DFT results

1. C32H20B2F20P2 (P-1): r2SCAN+rVV10 mean atomic volume 10.2 Å³/atom
2. FeY6I10 (P-1): r2SCAN+rVV10 mean atomic volume 36.1 Å³/atom
3. Co3FeSc2 (P6_3/mmc): DFT (r2SCAN) mean atomic volume 14.0 Å³/atom
4. TlPd2Li4Ge (P-4m2): DFT (r2SCAN) mean atomic volume 15.1 Å³/atom
5. FeHf6As2 (P-62m): DFT (r2SCAN) mean atomic volume 18.8 Å³/atom
6. RhCeKS3 (P2_1/m): r2SCAN+rVV10 mean atomic volume 25.2 Å³/atom
7. GdCsTeSe (P6_3mc): r2SCAN+rVV10 mean atomic volume 35.8 Å³/atom
8. C12H15N3S (P-1): r2SCAN+rVV10 mean atomic volume 9.1 Å³/atom
9. Ga5CoTa (P4/mmm): DFT (r2SCAN) mean atomic volume 15.1 Å³/atom
10. CuAgNa2F6 (P2_1/c): DFT (r2SCAN) mean atomic volume 12.6 Å³/atom
11. GaIrTaLi (F-43m): DFT (r2SCAN) mean atomic volume 14.3 Å³/atom
12. In8Pd2Ni3 (Cmmm): DFT (r2SCAN) mean atomic volume 19.1 Å³/atom
13. IrY2B6 (Pbam): DFT (r2SCAN) mean atomic volume 10.7 Å³/atom
14. GaMn4GeC2 (P-6m2): DFT (r2SCAN) mean atomic volume 11.3 Å³/atom
15. In5ZnS8 (F-43m): DFT (r2SCAN) mean atomic volume 22.7 Å³/atom
16. Sr2PdGa3Ge4 (P-4m2): DFT (r2SCAN) mean atomic volume 21.0 Å³/atom